| formula | space group | case | theory | remark | result |
|---|---|---|---|---|---|
| Ca2Pd6Ga | C2/m | - | r²SCAN | - | shortest distance from Pd to its first shell of neighbours 2.459 Å; longest distance from Pd to its first shell of neighbours 3.204 Å |
| CuPdRh₆ | C2/m | - | r²SCAN | - | shortest distance from Pd to its first shell of neighbours 2.677 Å; longest distance from Pd to its first shell of neighbours 2.705 Å |
| Pd₅Pt₂ | C2/m | - | r²SCAN | - | shortest distance from Pd to its first shell of neighbours 2.751 Å; longest distance from Pd to its first shell of neighbours 2.800 Å |
| NiPd₂Fe | P2/m | - | GGA-PBEsol | - | shortest distance from Pd to its first shell of neighbours 2.608 Å; longest distance from Pd to its first shell of neighbours 2.676 Å |
| Pd₈SbP₂ | C2/m | - | r²SCAN | - | shortest distance from Pd to its first shell of neighbours 2.342 Å; longest distance from Pd to its first shell of neighbours 2.494 Å |
| Ni₃PdTi₂HfP₄ | Pm | - | r²SCAN | - | shortest distance from Pd to its first shell of neighbours 2.365 Å; longest distance from Pd to its first shell of neighbours 3.028 Å |
| PtPd2Zn6 | C2/m | - | r²SCAN | - | shortest distance from Pd to its first shell of neighbours 2.557 Å; longest distance from Pd to its first shell of neighbours 2.889 Å |
| SnCu₂Pd₂ | C2/m | +3% biaxial strain in the (001) plane | r²SCAN | doubtful: two programs disagree under PBEsol | shortest distance from Pd to its first shell of neighbours 2.676 Å |